Crystal & Symmetry & Functional & Remark & Net moment [μB per atom] \\
\hline
Fe2Cr2O9 & C2/m & r²SCAN+U & - & 0.00 \\
Na3Zr2Sn2N5 & P3m1 & r²SCAN & - & 0.00 \\
orthorhombic KAcF$_4$ & No. 31 & r²SCAN & - & 0.00 \\
monoclinic Mn$_2$ScO$_4$H & No. 13 & r²SCAN+rVV10 & - & 0.00 \\
orthorhombic OsO$_2$F & No. 20 & r²SCAN+rVV10 & - & 0.00 \\
orthorhombic BaFe$_2$N$_3$ & No. 36 & r²SCAN & the magnetic order is undecided & 0.17 \\
orthorhombic LiSiP & No. 44 & HSEsol & - & 0.00 \\
tetragonal Ti$_5$VSb$_2$ & No. 115 & r²SCAN & - & 0.00 \\